Task: estimate the HSE06 hybrid DFT result for Li4Zn4AsP3 (Cm).
Answer: cell volume per atom 15.6 A^3/atom

Task: estimate the DFT (PBEsol) result for In4NSbPAs (Cm) (-0.75% uniaxial strain along [010]).
Answer: calculated VBM–CBM gap 0.00 eV

Task: estimate the SevenNet-l3i5 (machine-learned potential) result for Ti2Ru2NiCuAl2 (P-4m2).
Answer: lowest ω_opt(Γ) (< 0 if imaginary) 46.48 1/cm

Task: estimate the r2SCAN meta-GGA result for Sc4Au3Cd (R-3m) (at 3 GPa).
Answer: cell volume per atom 19.4 A^3/atom

Q: What does DD-r2SCANH give for ordered SrInAlTe2.5Se1.5 (P1)?
A: The calculated VBM–CBM gap is 2.11 eV.

Q: What does r2SCAN meta-GGA give for ordered In0.25Ga0.75P0.75Sb0.25 (R3m)?
A: The a is 4.056 Å, the unit cell dimension c is 39.90 Å, the calculated density is 4.721 g/cm³, the average nearest-neighbor distance is 2.424 Å, the minimum first-shell distance around Sb is 2.556 Å and the maximum first-shell bond length around antimony is 2.643 Å.

Q: What does r2SCAN meta-GGA give for ordered Y2Se1.5S0.5Te (C2)?
A: The enthalpy of formation is -2.08 eV per atom.

Q: What does r2SCAN+D3(BJ) give for LiZrIrSn (F-43m)?
A: The average electron effective mass is 0.53 m₀.

Task: estimate the DFT (PBEsol) result for LaAgZn2 (R3m).
Answer: lowest ω_opt(Γ) (< 0 if imaginary) 56.86 1/cm, ab-plane electron-phonon resistivity at room temperature 43.68 μΩ cm, c-axis ρ_e-ph at room temperature 167.0 μΩ cm, λ 0.983 and average distance an electron travels between collisions at room temperature 3.099 nm

Task: estimate the optB88-vdW result for Zn3InAlS6 (R3).
Answer: m_h* (harmonic average over directions) 0.657 m₀

Q: What does HSE06+D3(BJ) give for 1T-tantalum(IV) selenide (P-3m1) (-2% uniaxial strain along [1-100])?
A: The lowest ω_opt(Γ) (< 0 if imaginary) is 165.4 1/cm.

Q: What does r2SCAN meta-GGA give for ordered Zr0.5Ti0.5NiGe2 (P4mm) (at 10 GPa)?
A: The a is 3.670 Å, the unit cell dimension c is 8.517 Å, the calculated density is 7.919 g/cm³, the average nearest-neighbor distance is 2.494 Å, the minimum first-shell distance around Ti is 2.669 Å and the maximum first-shell bond length around titanium is 2.773 Å.